Formula & Space group & Method & Remark & Result & experiment \\
\hline
diamond-cubic Ge & Fd-3m, cubic & r²SCAN & from a repeat of the vibrations alone & zone-center TO phonon frequency 298 cm⁻¹; LO phonon frequency at Γ 298 cm⁻¹ & zone-centre TO phonon = 300.7 cm⁻¹ (diamond, single crystal, 298 K, Raman scattering), zone-centre LO phonon = 37 meV, or 298 cm⁻¹ (300 K) \\
BiTeI & P3m1, trigonal & LDA & the highest polar mode's & zone-center TO phonon frequency 152 cm⁻¹ & - \\
BaMnO3 & P63mc, hexagonal & PBE+U & the highest polar mode's & zone-center TO phonon frequency 623 cm⁻¹ & - \\
CsCl-type CsI & - & BEEF-vdW & - & zone-center TO phonon frequency 48.2 cm⁻¹ & zone-centre TO phonon = 62.5 cm⁻¹ (infrared optical spectra) \\
3C-SiC & F-43m, cubic & optB86b-vdW & - & zone-center TO phonon frequency 780 cm⁻¹ & zone-centre TO phonon = 793 cm⁻¹ (3C (zincblende), inelastic X-ray scattering) \\
Mg2Si & Fm-3m, cubic & PBE+D3 & - & zone-center TO phonon frequency 294 cm⁻¹ & zone-centre TO phonon = 267 cm⁻¹ (fluorite, infrared-active F1u mode) \\
orthorhombic K3SbS4 & - & HSE06 & the highest polar mode's & zone-center TO phonon frequency 386 cm⁻¹ & - \\
InSb-I & - & rVV10 & - & zone-center TO phonon frequency 164 cm⁻¹ & zone-centre TO phonon = 185 cm⁻¹ (cubic) \\
Cu2CoSnS4 & I-42m & r2SCAN+D3 & the highest polar mode's & zone-center TO phonon frequency 352 cm⁻¹ & - \\
SrBi2Nb2O9 & Cmc21 & revPBE & the highest polar mode's & zone-center TO phonon frequency 830 cm⁻¹ & - \\
cubic GaAs & - & OFR2 & - & zone-center TO phonon frequency 266 cm⁻¹ & zone-centre TO phonon = 269 cm⁻¹ (300 K, Raman) \\
c-BAs & - & r²SCAN & - & zone-center TO phonon frequency 698 cm⁻¹ & zone-centre TO phonon = 695 cm⁻¹ (zinc blende, Raman scattering) \\
rock-salt SrSe & - & PET-MAD, harmonic, on a structure that the potential relaxed and DFT didn't & - & zone-center TO phonon frequency 137 cm⁻¹ & zone-centre TO phonon = 141 cm⁻¹ \\
1T-ZrS2 & P-3m1 & r²SCAN & the highest polar mode's & zone-center TO phonon frequency 327 cm⁻¹ & - \\
galena (PbS) & - & HSE06+D3 & - & zone-center TO phonon frequency 77.9 cm⁻¹ & zone-centre TO phonon = 67 cm⁻¹ (NaCl type, 77 K) \\
KF & Fm-3m, cubic & r2SCAN0 & - & zone-center TO phonon frequency 197 cm⁻¹ & zone-centre TO phonon = 190 cm⁻¹ (cubic) \\
palmierite-type Ba3V2O8 & - & PBE & the highest polar mode's & zone-center TO phonon frequency 841 cm⁻¹ & - \\
cubic ZrO2 & - & BEEF-vdW & - & zone-center TO phonon frequency 211 cm⁻¹ & zone-centre TO phonon = 354 cm⁻¹ (fluorite) \\
rock-salt KBr & Fm-3m, cubic & revPBE & - & zone-center TO phonon frequency 84.0 cm⁻¹ & zone-centre TO phonon = 113 cm⁻¹ (rock-salt, single crystal, from assignment of second-order Raman spectra) \\
rock-salt AgF & Fm-3m & RPBE & - & zone-center TO phonon frequency 124 cm⁻¹ & zone-centre TO phonon = 5.1 THz (NaCl structure) \\
B3 AlSb & - & vdW-DF3-opt2 & - & zone-center TO phonon frequency 308 cm⁻¹ & zone-centre TO phonon = 319 cm⁻¹ (300 K) \\
3C-GaP & - & PET-OMat, harmonic, on a structure that the potential relaxed and DFT didn't & - & zone-center TO phonon frequency 346 cm⁻¹ & zone-centre TO phonon = 367 cm⁻¹ (zincblende, Raman) \\
MgFe2O4 & Imma, orthorhombic & PBE0 & the highest polar mode's & zone-center TO phonon frequency 693 cm⁻¹ & - \\
rock-salt SrS & Fm-3m & PBE0 & - & zone-center TO phonon frequency 181 cm⁻¹ & zone-centre TO phonon = 185 cm⁻¹ \\
RbCoF3 & Pm-3m & BEEF-vdW & the highest polar mode's & zone-center TO phonon frequency 301 cm⁻¹ & - \\
anatase TiO2 & I41/amd & PBE & the highest polar mode's & zone-center TO phonon frequency 395 cm⁻¹ & - \\
RbClO3 & R3m & r²SCAN & the highest polar mode's & zone-center TO phonon frequency 945 cm⁻¹ & - \\
zinc-blende InAs & F-43m & PBEsol, harmonic, on the crystal relaxed again in that & - & zone-center TO phonon frequency 209 cm⁻¹ & zone-centre TO phonon = 6.57 THz (cubic) \\
wolframite NiWO4 & - & r²SCAN & the highest polar mode's & zone-center TO phonon frequency 848 cm⁻¹ & - \\
beta-MnS & F-43m & revPBE & - & zone-center TO phonon frequency 269 cm⁻¹ & - \\
rock-salt InTe & - & revPBE+D3 & - & zone-center TO phonon frequency 97.4 cm⁻¹ & - \\
KPb2Cl5 & P21/c, monoclinic & revPBE+D3 & it relaxed far from the starting structure; the highest polar mode's & zone-center TO phonon frequency 214 cm⁻¹ & - \\